Calculated properties

Task: estimate the DFT-r2SCAN result for Ca2ScCu9 in C2/m.
Answer: enthalpy of formation -0.10 eV/atom

Task: estimate the DFT-HSE06 result for CuHf6Te2 in P-62m, No. 189.
Answer: enthalpy of formation -0.42 eV/atom

Task: estimate the PET-OMat-S (machine-learned potential) result for AuYSrSe3 in P21/m, No. 11.
Answer: enthalpy of formation -1.49 eV/atom

Q: What does DFT-HSE06 give for Bi2PdY6 in P-62m, No. 189 (remark: doubtful: it includes the strain energy of another functional's geometry)?
A: The enthalpy of formation is -0.76 eV/atom.

Task: estimate the DFT-HSE06 result for CuY3 in P4/mmm, No. 123 (remark: doubtful: it includes the strain energy of another functional's geometry).
Answer: enthalpy of formation -0.08 eV/atom

Task: estimate the DFT (LDA) result for Ga3NiIr2Ti3 in P-62m, No. 189.
Answer: enthalpy of formation -0.78 eV/atom

Task: estimate the DFT-HSE06 result for NiTiMg in P4/nmm, No. 129 (remark: doubtful: it includes the strain energy of another functional's geometry).
Answer: enthalpy of formation -0.24 eV/atom

Task: estimate the DFT-PBEsol result for PtCaGeSi2 in I4mm, No. 107.
Answer: enthalpy of formation -0.68 eV/atom

Task: estimate the MS1 result for Ba2ZnCdO2S2 in Cm (remark: doubtful: it includes the strain energy of another functional's geometry).
Answer: enthalpy of formation -1.81 eV/atom

Q: What does TM give for AlFeGe in P42/mmc, No. 131 (remark: doubtful: it includes the strain energy of another functional's geometry)?
A: The enthalpy of formation is -0.16 eV/atom.

Q: What does DFT-PBEsol give for AlFe6Si5 in Immm, No. 71?
A: The enthalpy of formation is -0.61 eV/atom.

Q: What does vdW-DF give for Ta2Pd4Ag3 in C2/m (remark: doubtful: it includes the strain energy of another functional's geometry)?
A: The enthalpy of formation is -0.02 eV/atom.

Q: What does DFT-PBEsol give for GaAl4Sb5 in I-4m2?
A: The enthalpy of formation is -0.11 eV/atom.

Q: What does DFT (LDA) give for ScYSb2 in Pmmn, No. 59 (remark: doubtful: it includes the strain energy of another functional's geometry)?
A: The enthalpy of formation is -1.12 eV/atom.

Task: estimate the DFT-r2SCAN result for PbSn3Au2Sr3 in Cm, No. 8 (remark: doubtful: this method may have relaxed the cell to another structure than the given one).
Answer: enthalpy of formation -0.68 eV/atom

Q: What does DFT-r2SCAN give for MoW2ZrS6Te2 in Imm2 (remark: doubtful: it includes the strain energy of another functional's geometry)?
A: The enthalpy of formation is -0.83 eV/atom.

Q: What does DFT-r2SCAN give for Ti2Nb3Ru5 in C2/m?
A: The enthalpy of formation is -0.49 eV/atom.

Task: estimate the DFT-HSE06 result for Pb4CaTe4Se in I4/m, No. 87.
Answer: enthalpy of formation -0.77 eV/atom

Q: What does DFT-PBEsol give for PdBa2Ge in R3m, No. 160?
A: The enthalpy of formation is -0.63 eV/atom.

Task: estimate the DFT-r2SCAN result for Sn2NiCu5 in Pmm2, No. 25.
Answer: enthalpy of formation 0.00 eV/atom

Q: What does DFT-r2SCAN give for SrCsTeF in P4/nmm, No. 129?
A: The enthalpy of formation is -2.27 eV/atom.

Task: estimate the PET-OMat-S+D3(BJ) (machine-learned potential) result for BeCd2Mg3S3Te3 in Cm, No. 8.
Answer: enthalpy of formation -0.80 eV/atom

Q: What does DFT-PBEsol give for AlCu2Pt in C2/m, No. 12?
A: The enthalpy of formation is -0.42 eV/atom.

Task: estimate the DFT-HSE06 result for Al6Rh4CoPt in Amm2, No. 38 (remark: doubtful: it includes the strain energy of another functional's geometry).
Answer: enthalpy of formation -1.14 eV/atom